First-principles data

rev-vdW-DF2//r2SCAN+rVV10 gives the ligand transfer F* + TiCl4 → Cl* + TiFCl3, which hands Cl to a top Hf atom (originally bonded to 5 F and 3 O) on fluorinated monoclinic HfO2(-111), with 18.3 F per nm² (1.31 nm² cell) (remark: not checked against measurements; the ligand ends on another atom; the starting site has a lower form; the surface is metastable, as it has a lower form) a ΔE (most strongly bound state found → separated products) of 0.88 eV.

rev-vdW-DF2 predicts that the reaction N2H4* → NH2NH* + H* on Ru(10-15) precovered with 1.8 (Cp) per nm² (1.69 nm² cell) (remark: this method missed its lab check on clean surfaces' barriers; the clean surface's cell may differ in width) has a change in apparent activation energy relative to the clean surface, both measured from the gas phase of 0.27 eV.

r2SCAN meta-GGA predicts that Sc-doped polar orthorhombic HfO2 (Pca2₁) with Sc on 6.25% of cation sites and charge-compensating vacancies on 1.56% of O sites ((111) epitaxial film, biaxial strain of +1%, alloy modelled by one Hf30Sc2O63 SQS, spatially uniform switching where the spacer layers turn polar and the polar layers turn into spacers) (remark: not checked against measurements; another path to the same state is lower) has a polarization reversal barrier of 69.4 meV per formula unit.

r2SCAN+rVV10 gives HfO2 (polar orthorhombic, No. 29) doped with Ca and Ta on 3.12% and 6.25% of the cation sites respectively (fully relaxed, single Hf29Ta2CaO64 SQS) a CN_eff(Ta) of 6.7, a mean bond length of tantalum atoms of 2.048 Å, a CN_eff(Hf) of 6.7, a mean bond length of hafnium atoms of 2.130 Å, a CN_eff(Ca) of 6.8 and a mean bond length of calcium atoms of 2.292 Å.